First-principles data

Crystal & System & Functional & Remark & ¹⁷O C_Q [MHz] & EFG asymmetry parameter η \\
\hline
amorphous InZnO_x (In/Zn = 1/1) & O atom (neighbours Zn at 2.05 Å (which has 4 O), In at 2.11 Å (4 O), Zn at 2.14 Å (5 O), Zn at 2.14 Å (5 O); 2.36 Å from the defect) at an O vacancy holding one H (charge -1; as H on metal; the missing O was bonded to 3 In and 1 Zn; nearest metals In at 1.7 Å, In at 2.3 Å, In at 2.5 Å, In at 2.5 Å and Zn at 3.5 Å) & HSE06 on r2SCAN geometries & such values missed their lab check; a learned potential made the glass; it may ionize in a larger cell; metals trap two of the electrons, and in HSE06 such forms are almost never as stable as charge +1 & -3.43 & 0.66 \\